| crystal | space group | case | theory | remark | defect formation enthalpy ΔHf [eV] |
|---|---|---|---|---|---|
| Al6Ga3Zn2 | #166 | Va_Zn⁰ defect, 44-site supercell, all Δμ = 0 relative to the elemental phases | r²SCAN | - | 0.41 |
| Bi3Pd2Ba | #166 | Bi_i⁰ defect, 24-site supercell, all Δμ = 0 relative to the elemental phases | r²SCAN | - | 0.71 |
| VTa4NbC6 | P3m1 | neutral Nb vacancy, 48-atom cell, from the pure elements | LDA | doubtful: it includes the strain energy of another functional's geometry | 5.02 |
| Mg4RbSb3 | #166 | Va_Rb⁰ defect, 32-site supercell, all Δμ = 0 relative to the elemental phases | r2SCAN+D3(BJ)-ATM | - | 2.87 |